r²SCAN run on niobium cobalt nickel phosphide (Nb3Co3Ni17P6) [R3m], Ni(i) defect finished: Ni–host binding energy for a single guest atom = -1.69 eV, ΔV_rel(Ni_i) = 7.6 Å³, total magnetic moment of the cell with one extra Ni atom relative to the pristine cell = 4.7 μB